crystal, symmetry, system, functional, remark, surface energy [J/m²]
KNaPH, P3m1, "(11-20) surface, 9.9 Å film", r2SCAN+D3(BJ)-ATM, -, 0.5
Ba2CN2Br2, C2/m, "(010) face, 11.5 Å film", r2SCAN+SOC, -, 0.4
MgCd2Zn3S6 (magnesium cadmium zinc sulfide), P31m, "(10-10) face, 5.9 Å film", PBEsol, -, 0.4
GdCrO4, I41/amd, "(110) surface, 7.6 Å film", PBEsol, -, 0.7
intermetallic La3AuAg3, Imm2, "(100) face, 7.4 Å film", vdW-DF-cx, doubtful: it includes the strain energy of another functional's geometry, 1.2
intermetallic SrHfIr2Al, I-4m2, "(100) face, 17.0 Å film", SevenNet-0 (machine-learned potential), -, 1.2
scheelite-type BaWO4, I41/a, "(001) surface, 9.4 Å film", MACE-MPA-0 (machine-learned potential), -, 0.4
intermetallic BaSr8Ca4, I4/m, "(100) face, 7.4 Å film", PBEsol, -, 0.5